Simulation summary

crystal  space group  system  method  result
TiPt₃SSe₇  Pm, monoclinic  pressure: 1 GPa  GGA-PBE  density of states within about 0.4 eV of the Fermi level 0.235 states/eV per atom
NiAgCu2  P21/m  -3% biaxial strain in the (010) plane  PET-MAD-S 1.6 (machine-learned potential)  volume 12.4 Å³ per atom
Ba2Mn3As2O2  I-4m2  -  GGA-PBEsol  volume 18.1 Å³ per atom
CoZrH₃  Cmcm, orthorhombic  AFM, alternating (001) planes  rev-vdW-DF2  density of states within about 0.2 eV of the Fermi level 0.511 states/eV per atom; largest spin moment on one atom 0.000 μB; energy relative to the ferromagnetic start 0.41 meV per Co atom
LaYAl₂O₆  R32, rhombohedral  -  PBE0+D3(BJ)-ATM  calculated band gap 6.93 eV
Ba₃HfTi₂O₉  Amm2, orthorhombic  -2.4% uniaxial deformation along [001]  r²SCAN  calculated smallest direct gap 3.092 eV
Cr₄MnFeB₄  P4/m, tetragonal  -  SevenNet-l3i5 (machine-learned potential)  formation energy -0.48 eV per atom
Cr₂AlTaSe₆  R3, rhombohedral  -  LDA  density of states within about 0.2 eV of the Fermi level 0.374 states/eV per atom; spin polarisation near the Fermi level -7.56 %; largest spin moment on one atom 2.521 μB